Simulation summary

At the HSE06+D3(BJ) level, S_O near the a-HfO2/monolayer MoS2 interface (within a-HfO2, 1.4 Å beyond interface 2, first shell of 3 Hf) (remark: one site in one model; one charge is only metastable; includes a wider rearrangement of the stack; this method missed its lab check) shows a transition level above valence band of monolayer MoS2 (+2/+1) of 2.69 eV, a transition level below conduction band of monolayer MoS2 (+2/+1) of -0.57 eV, a transition level above valence band of amorphous HfO2 (+2/+1) of 3.59 eV and a transition level below conduction band of amorphous HfO2 (+2/+1) of 1.96 eV.